A neutral Sn-on-Zr antisite (site 2 of 2) in Zr2Sn (Pnma) (24-atom cell) was studied in DFT (PBEsol), where its mean density of states in a window of roughly ±0.4 eV centred on EF equals 0.776 states/eV per atom.
Within DFT (PBEsol), Fe substituting for Al (9-fold site) in CoAgAl3 (P3m1) (1 in 27) is found to have a mean density of states in a window of roughly ±0.4 eV centred on EF of 0.344 states/eV per atom, a spin polarisation of the electronic states near the Fermi level of -7.34 %, a total spin magnetic moment of the cell of 3.703 μB and a maximum local spin moment of 2.797 μB.
A neutral W vacancy (site 3 of 3) in NbW3Se6Te2 (Pm) (24-atom cell) was studied in r²SCAN+rVV10 (remark: doubtful: the cells may differ in a second way, such as a distortion that only some of them made, so their differences needn't come from the stated change), where its mean density of states in a window of roughly ±0.4 eV centred on EF equals 0.409 states/eV per atom.
Within DFT (r2SCAN), La5P4Sb (C2/m) is found to have a mean density of states in a window of roughly ±0.4 eV centred on EF of 0.152 states/eV per atom.
ZnPd₂Mg₆ (P3̄m1) was studied in AM05, where its mean density of states in a window of roughly ±0.4 eV centred on EF equals 0.303 states/eV per atom.
Within DFT (PBEsol), Nb2MoCrN4 (C2/m) is found to have a mean density of states in a window of roughly ±0.4 eV centred on EF of 0.323 states/eV per atom and a maximum local spin moment of 1.865 μB.
A neutral Se vacancy defect (Vac_Se) (3-fold site) in Sn₂Se₃ (tin sesquiselenide) (R3̄m) (35-atom simulation cell) was studied in r²SCAN+D3(BJ), where its mean density of states in a window of roughly ±0.4 eV centred on EF equals 0.332 states/eV per atom.
An I dopant on a Te site (I_Te) (site 1 of 3) in AlBa₂Te₄ (P2₁/m) (sublattice concentration 1/16) was studied in hybrid DFT (HSE06) (remark: doubtful: this method may have relaxed the cell to another structure than the given one), where its mean density of states in a window of roughly ±0.4 eV centred on EF equals 0.086 states/eV per atom.
Within DFT (PBEsol), Pd₁₆Ta₂Ti₉ (Cm) (two solute atoms near each other) is found to have a mean density of states in a window of roughly ±0.4 eV centred on EF of 0.780 states/eV per atom and an energy of the pair relative to the two isolated defects of -0.325 eV.
Within OFR2, AlPd₇Ge₂ (I4/mmm) is found to have a mean density of states in a window of roughly ±0.4 eV centred on EF of 0.306 states/eV per atom.
PtRuCaSi₂ (I4̄m2) was studied in hybrid DFT (HSE06), where its mean density of states in a window of roughly ±0.4 eV centred on EF equals 0.256 states/eV per atom.
Cu substituting for V in VRh3 (Pm-3m) (1 in 8) was studied in r²SCAN+SOC, where its mean density of states in a window of roughly ±0.4 eV centred on EF equals 0.775 states/eV per atom.
Within DFT (PBEsol), AuPd₉Mg₂ (P4/mmm) is found to have a mean density of states in a window of roughly ±0.4 eV centred on EF of 0.861 states/eV per atom.
Within MS1, a Ti dopant on a Hf site (Ti_Hf) (3-fold site) in ordered Hf₂Se₀.₅S₀.₅ (P6̄m2) (sublattice concentration 1/16) is found to have a mean density of states in a window of roughly ±0.4 eV centred on EF of 0.461 states/eV per atom.
A neutral Pt vacancy (next to 4 Mg and 8 Pt) in MgPt6Al (P4/mmm) (32-atom cell) was studied in AM05, where its mean density of states in a window of roughly ±0.4 eV centred on EF equals 0.693 states/eV per atom.
A neutral Ti vacancy defect (Vac_Ti) in Pt₆TiMg (P4/mmm) (32-atom simulation cell) was studied in hybrid DFT (HSE06), where its mean density of states in a window of roughly ±0.4 eV centred on EF equals 0.590 states/eV per atom.